Computed values

SevenNet-l3i5 (machine-learned potential) predicts that a (101)-oriented surface of Co4PdAl5 in P4/mmm, #123 (thickness t = 8.3 Å) has a surface energy of 2.08 J/m2. HSE06 predicts that a (100)-oriented surface of NaAg2AsO4 in I-42m, #121 (thickness t = 12.3 Å) has a surface energy of 0.64 J/m2. PET-OMat-S (machine-learned potential) gives a (001)-oriented surface of MoAl4 in I4/m, #87 (thickness t = 10.5 Å) a surface energy of 1.72 J/m2. HSE06 predicts that a (010)-oriented surface of Sc3BiS6 in P21/m, #11 (thickness t = 3.8 Å) has a surface energy of 0.34 J/m2. LDA predicts that a (110)-oriented surface of MoAl in Fd-3m, #227 (thickness t = 4.4 Å) (remark: doubtful: it includes the strain energy of another functional's geometry) has a surface energy of 2.47 J/m2. HSE06 gives a (11-20)-oriented surface of CsGeBiBr6 in P312, #149 (thickness t = 3.6 Å) (remark: doubtful: it includes the strain energy of another functional's geometry) a surface energy of 0.11 J/m2. r²SCAN predicts that a (010)-oriented surface of Sc6O5 in C2/m, #12 (thickness t = 9.4 Å) has a surface energy of 1.62 J/m2. GGA-PBEsol predicts that a (10-11)-oriented surface of Pu2O2S in P-3m1, #164 (thickness t = 8.8 Å) has a surface energy of 1.36 J/m2.